DFT results

compound & symmetry & method & shear modulus [GPa] & modulus of elasticity [GPa] & Poisson coefficient & mass density [g/cm3] & hydrostatic bulk modulus [GPa] & A_U & experimental value \\
\hline
orthorhombic Ba2SrAs4 & Fdd2 & r2SCAN+rVV10 & 19.8 & 50.7 & 0.28 & 5.01 & 38.2 & 0.18 & - \\
FeTe2 & Pa-3 & r2SCAN & 36.8 & 82.4 & 0.12 & 6.97 & 36.0 & 0.01 & FeTe2 (frohbergite, Pnnm): density 8.094 g/cm³ (X-ray) \\